First-principles data

Within rev-vdW-DF2, surface scission of the Al–CH3CH(CH2)CH3 bond, Al(CH3CH(CH2)CH3)* → Al* + CH3CH(CH2)CH3*, on IrAl(110) with mixed Al/Ir termination (remark: this method puts whole depositions too far uphill) is found to have a reaction energy for separately adsorbed reactants and products of 0.69 eV.

Within DD-PBE0, O interstitial in 1:3:2 (In:Ga:Zn) amorphous In-Ga-Zn oxide (at a site where it rests at charge 0 as a peroxide ion, with O bonded to Zn at 2.06 Å, In at 2.16 Å, Zn at 2.17 Å, and O bonded to Zn at 1.94 Å, Zn at 1.99 Å) (remark: a learned potential made the glass; not checked against measurements, and a related check on crystals missed; a single hole may be bound too weakly; one site in one model) is found to have a transition level ε(0/-) measured down from the CBM of 1.56 eV, a transition level ε(-/2-) measured down from the CBM of 1.95 eV, a transition level ε(0/-) measured from the VBM of 2.34 eV and a transition level ε(-/2-) measured from the VBM of 1.95 eV.

polar o-Hf0.5Zr0.5O2 with 12.5% of the cations replaced by Fe and 3.12% of the O sites left vacant as compensation (stress-free, one quasi-random Hf14Zr14Fe4O62 cell, single domain, axis 1 the long one and 3 along the polarization as counted from fluorite) was studied in r2SCAN meta-GGA (remark: not checked against measurements), where its stiffness coefficient C11 equals 294 GPa, its stiffness coefficient C22 equals 354 GPa, its stiffness coefficient C33 equals 355 GPa, its stiffness coefficient C23 equals 118 GPa, its stiffness coefficient C13 equals 80 GPa and its stiffness coefficient C12 equals 113 GPa.

Within r2SCAN+rVV10//rev-vdW-DF2, the reaction Rh(MeCp)* → Rh* + (MeCp)* on Rh(211) (remark: this method puts whole depositions too far uphill; the slab's lower magnetic state isn't used) is found to have a reaction energy for separately adsorbed reactants and products of 0.14 eV.